Simulation summary

amorphous-phase Ga₂O₃, Ga atom (neighbours O at 1.83, 1.84, 1.86 and 1.86 Å; nearest metal Ga at 2.93 Å; 4.06 Å from the defect) at an O vacancy (charge +1; the missing O was bonded to 3 Ga; nearest metals Ga at 1.9 Å, Ga at 2.4 Å, Ga at 3.0 Å, Ga at 3.2 Å and Ga at 3.7 Å); r²SCAN (remark: not checked against measurements; a learned potential made the glass; this method's Ga and In couplings were 30 to 70% too small in two measured radicals; the isotropic part lacks core polarization; this form is never the stable one in HSE06); isotropic hyperfine parameter for ⁶⁹Ga: 49.3 MHz; smallest-magnitude principal value of the ⁶⁹Ga hyperfine tensor: 46.5 MHz; ⁶⁹Ga hyperfine coupling Ayy (intermediate-magnitude principal value): 47.4 MHz; principal value of A(⁶⁹Ga) with the largest magnitude: 54.1 MHz
amorphous-phase InGaZnO₄, Ga atom (neighbours O at 1.90, 1.91 and 2.01 Å; nearest metal Ga at 2.71 Å; 3.34 Å from the defect) with the most spin in its sphere at an O vacancy (charge +1; the missing O was bonded to 2 Ga and 1 Zn; nearest metals Ga at 1.1 Å, Zn at 2.1 Å, Ga at 2.8 Å, Ga at 3.0 Å and Ga at 3.2 Å); LAK on r2SCAN geometries (remark: not checked against measurements; a learned potential made the glass; the isotropic part lacks core polarization; this form is never the stable one in HSE06); isotropic hyperfine parameter for ⁶⁹Ga: 4725 MHz; smallest-magnitude principal value of the ⁶⁹Ga hyperfine tensor: 4643 MHz; ⁶⁹Ga hyperfine coupling Ayy (intermediate-magnitude principal value): 4647 MHz; principal value of A(⁶⁹Ga) with the largest magnitude: 4886 MHz
amorphous ternary oxide containing gallium and zinc in a mole ratio of 1 to 1, Ga atom (neighbours O at 1.84, 1.84, 1.85 and 1.87 Å; nearest metal Ga at 3.18 Å; 3.1 Å from the defect) at interstitial H (charge 0; as H on metal; nearest metals Zn at 1.7 Å, Zn at 2.0 Å, Ga at 3.0 Å, Ga at 3.1 Å and Ga at 3.1 Å); r²SCAN (remark: a learned potential made the glass; this method's Ga and In couplings were 30 to 70% too small in two measured radicals; the isotropic part lacks core polarization; this form is never the stable one in HSE06); isotropic hyperfine parameter for ⁶⁹Ga: -13.1 MHz; smallest-magnitude principal value of the ⁶⁹Ga hyperfine tensor: -11.6 MHz; ⁶⁹Ga hyperfine coupling Ayy (intermediate-magnitude principal value): -13.3 MHz; principal value of A(⁶⁹Ga) with the largest magnitude: -14.3 MHz
amorphous ternary oxide containing gallium and zinc in a mole ratio of 1 to 2, Ga atom (neighbours O at 1.86, 1.86, 1.87 and 1.89 Å; nearest metal Zn at 3.01 Å; 2.33 Å from the defect) at an O vacancy (charge +1; the missing O was bonded to 2 Ga and 1 Zn; nearest metals Zn at 1.8 Å, Ga at 1.9 Å, Ga at 2.3 Å, Zn at 2.8 Å and Ga at 3.4 Å); LAK on r2SCAN geometries (remark: not checked against measurements; a learned potential made the glass; it may ionize in a larger cell; the isotropic part lacks core polarization; this form is never the stable one in HSE06); isotropic hyperfine parameter for ⁶⁹Ga: 56.5 MHz; smallest-magnitude principal value of the ⁶⁹Ga hyperfine tensor: 54.9 MHz; ⁶⁹Ga hyperfine coupling Ayy (intermediate-magnitude principal value): 55.4 MHz; principal value of A(⁶⁹Ga) with the largest magnitude: 59.1 MHz